Crystal, Symmetry, Method, Atomic volume [Å³/atom]
Ba2I2Te, "R-3m, no. 166", r²SCAN+rVV10, 47.7